Computed values

Crystal; Case; Functional; Remark; Quadrupole coupling C_Q of ⁶⁷Zn [MHz]
a-InGaZnO₄ cooled at a rate of 270 × 10¹² K/s; "Zn atom (bonded to 4 O; to 5 O without the defect; 3.28 Å from the defect) at an O vacancy holding two H (charge +2; as one H on metal and a hydroxyl; the missing O was bonded to 1 In, 1 Ga and 2 Zn; nearest metals Ga at 1.8 Å, Zn at 2.1 Å, In at 2.3 Å, Zn at 2.5 Å and Zn at 3.3 Å)"; HSE06 on r2SCAN geometries; "such values missed their lab check; a learned potential made the glass"; 21.4